First-principles data

MgZnSe2 in P-4m2, erbium substitutional on magnesium, alloy with ordered site occupancies by HSE06 => closest erbium–selenium distance, charge state +1 2.66 Å, distance of the Er atom from the lattice site, charge +1 0.01 Å